Task: estimate the DFT (r2SCAN) result for the 9 O atoms (those within 4 Å of the defect) at interstitial H (charge -1; as H on metal; nearest metals Zn at 1.6 Å, Zn at 2.0 Å, In at 2.7 Å, Ga at 2.8 Å and Zn at 3.1 Å) in amorphous InGaZnO4 quenched at 270 K/ps (remark: not checked against measurements; a learned potential made the glass; usually not the lowest form at this charge; includes a lasting rearrangement of the glass; without the cell's charged background, about 0.2 eV higher per unit of positive charge).
Answer: mean O 1s binding energy shift in the initial-state approximation, relative to the same atoms without the defect -0.06 eV